First-principles data

With RPBE on r2SCAN geometries, we obtain for the CTB on (111) in cubic palladium (space group Fm-3m) (3% out-of-plane compression, with work against the resulting constant stress counted in the energy) (remark: not checked against measurements) a planar fault energy of 81.6 mJ/m².